{"compound": "SrLu2O4", "space_group": "Cmcm", "method": "r²SCAN", "high-frequency dielectric constant ε_∞ (r2SCAN)": 3.93}
{"compound": "DyGaO3", "space_group": "Pnma", "method": "r²SCAN", "high-frequency dielectric constant ε_∞ (r2SCAN)": 4.21}